DFT results

[HSE06 hybrid DFT] IrTaTe4, substitutional Nb impurity at the Ta site in a sheet, doped with 16.7% niobium (remark: doubtful: the step to a band edge, which was taken from another method's bands, may not hold here): calculated largest energy gap near the Fermi level = 0.206 eV
[vdW-DF-cx] cristobalite-type BPO4 in I-4, neutral B vacancy, 30-atom cell: calculated largest energy gap near the Fermi level = 6.377 eV, calculated energy separation between the highest filled and lowest empty states = 0.431 eV